Crystal & Symmetry & Case & experiment & Method & Remark & Result \\
\hline
CoGa3 & P42/mnm & - & - & DFT-PBEsol & - & density of states within about 0.4 eV of the Fermi level 0.348 states/eV per atom \\
samarium barium copper oxide & Pmmm & (001) plane strained biaxially by -3% & - & DFT-PBEsol & - & density of states within about 0.4 eV of the Fermi level 0.595 states/eV per atom; spin polarisation near the Fermi level 57.58 %; largest spin moment on one atom 4.878 μB; energy relative to the unstrained cell 24.47 meV/atom; mean in-plane stress, positive in tension -10.53 GPa \\
MnFe$_2$CoNi$_8$ & C2/m & uniaxial strain ε = +2% along [100] & - & DFT-PBE & - & density of states within about 0.4 eV of the Fermi level 0.876 states/eV per atom; spin polarisation near the Fermi level -39.62 %; largest spin moment on one atom 3.220 μB; energy relative to the unstrained cell 3.463 meV/atom; uniaxial stress, positive in tension 4.902 GPa \\
AgInPBr & P2/m & - & - & PBEsol+D3(BJ) & - & density of states within about 0.4 eV of the Fermi level 0.282 states/eV per atom \\
Ge5Sn & P2/m & - & - & DFT-PBEsol & - & density of states within about 0.4 eV of the Fermi level 0.075 states/eV per atom \\
Hf$_2$ZrVSe$_8$ & P-3m1 & - & - & r²SCAN+rVV10 & - & density of states within about 0.4 eV of the Fermi level 0.246 states/eV per atom; spin polarisation near the Fermi level 64.52 %; largest spin moment on one atom 1.522 μB \\
Mo$_2$VN$_3$ & Cmc2$_1$ & - & - & DFT-PBEsol & - & density of states within about 0.4 eV of the Fermi level 0.467 states/eV per atom \\
PbGe$_2$SnTe$_5$ & P3m1 & ordered, space group P3m1, 20% unlike pairs & - & MS2 & - & density of states within about 0.4 eV of the Fermi level 0.456 states/eV per atom \\
Nb$_4$C$_3$Si MAX phase & - & strained +3.6% in shear between [0001] and [1-100] & - & DFT-PBEsol & - & density of states within about 0.4 eV of the Fermi level 0.436 states/eV per atom; energy relative to the unstrained cell 10.30 meV/atom; shear stress 7.373 GPa \\
NbSiC$_2$ & P3m1 & - & - & DFT-PBEsol & - & density of states within about 0.4 eV of the Fermi level 0.415 states/eV per atom \\
MnNiS$_2$ & R-3m & - & - & DFT (LDA) & doubtful & density of states within about 0.4 eV of the Fermi level 0.733 states/eV per atom \\
WMo$_2$VSO$_7$ & Cm & - & - & r²SCAN+rVV10 & doubtful & density of states within about 0.4 eV of the Fermi level 0.190 states/eV per atom \\
La$_3$Ga$_2$Al$_2$Cl & Cm & uniaxial strain ε = +1.6% along [010] & - & RPBE & - & density of states within about 0.4 eV of the Fermi level 0.421 states/eV per atom \\
C14 HfAl$_2$ & - & -0.8% (0001) biaxial strain & - & DFT-PBEsol & - & density of states within about 0.4 eV of the Fermi level 0.342 states/eV per atom; energy relative to the unstrained cell 2.042 meV/atom; mean in-plane stress, positive in tension -2.398 GPa \\
RuIr2NbO8 & Cmm2 & - & - & DFT (LDA) & - & density of states within about 0.4 eV of the Fermi level 0.456 states/eV per atom; largest spin moment on one atom 0.000 μB \\
WTa3O8 & Pmmm & - & - & DFT-PBEsol & - & density of states within about 0.4 eV of the Fermi level 0.439 states/eV per atom \\
AgAu$_6$In$_5$ & P3m1 & - & - & DFT (LDA) & - & density of states within about 0.4 eV of the Fermi level 0.336 states/eV per atom \\
Ti$_2$HfCN$_2$ & P3m1 & uniaxial strain ε = +3% along [0001] & - & DFT-PBE & - & density of states within about 0.4 eV of the Fermi level 0.352 states/eV per atom; energy relative to the unstrained cell 11.57 meV/atom; uniaxial stress, positive in tension 11.56 GPa \\
Al$_8$C$_3$Si$_3$ & Cm & -2% (001) biaxial strain & - & RPBE & - & density of states within about 0.4 eV of the Fermi level 0.192 states/eV per atom \\
TaWReAsP$_2$ & Cm & - & - & SCAN & - & density of states within about 0.4 eV of the Fermi level 0.463 states/eV per atom \\
TaWMoP$_3$ & P3m1 & - & - & DFT-PBEsol & - & density of states within about 0.4 eV of the Fermi level 0.414 states/eV per atom \\
Pb$_2$SnNb$_3$O$_9$ & P-3m1 & +1.6% (0001) biaxial strain, out-of-plane dimension fixed & - & DFT-PBEsol & - & density of states within about 0.4 eV of the Fermi level 0.365 states/eV per atom; energy relative to the unstrained cell 7.997 meV/atom; mean in-plane stress, positive in tension 5.967 GPa \\
Sn$_4$S$_5$Te$_3$ & Cm & - & - & DFT (LDA) & - & density of states within about 0.4 eV of the Fermi level 0.227 states/eV per atom \\
Zr$_4$Cr$_3$N$_7$ & C2/m & uniaxial strain ε = -3% along [100] & - & DFT (LDA) & - & density of states within about 0.4 eV of the Fermi level 0.333 states/eV per atom; spin polarisation near the Fermi level 0.64 %; largest spin moment on one atom 2.721 μB \\
Ta$_5$MoC$_6$ & C2/m & - & - & DFT (LDA) & - & density of states within about 0.4 eV of the Fermi level 0.338 states/eV per atom \\
NbTaAl$_{10}$ & P312 & - & - & DFT-r2SCAN & doubtful & density of states within about 0.4 eV of the Fermi level 0.455 states/eV per atom \\
Pb$_8$C$_7$Ge & P3m1 & - & - & DFT (LDA) & - & density of states within about 0.4 eV of the Fermi level 0.225 states/eV per atom \\
Mn$_3$AlC & Pm-3m & FM spin arrangement & Mn3AlC (perovskite type, Pm-3m): ordered moment 1.25 μB (for Mn) & DFT-r2SCAN & - & density of states within about 0.4 eV of the Fermi level 0.510 states/eV per atom; spin polarisation near the Fermi level -25.69 %; largest spin moment on one atom 2.703 μB \\
Hf2ZrV2O10 & R3m & - & - & DFT-PBEsol & - & density of states within about 0.4 eV of the Fermi level 0.302 states/eV per atom; spin polarisation near the Fermi level 99.95 %; largest spin moment on one atom 1.072 μB \\
SnGe & Pm & - & - & DFT-PBE & - & density of states within about 0.4 eV of the Fermi level 0.082 states/eV per atom \\
ZnTe & Cmcm & - & - & WC & - & density of states within about 0.4 eV of the Fermi level 0.290 states/eV per atom \\
ZrTiCu$_2$ & Cm & uniaxial strain ε = -0.5% along [001] & - & DFT-PBEsol & - & density of states within about 0.4 eV of the Fermi level 1.095 states/eV per atom; spin polarisation near the Fermi level 0.45 %; largest spin moment on one atom 0.335 μB; energy relative to the unstrained cell 0.052 meV/atom; uniaxial stress, positive in tension -0.283 GPa \\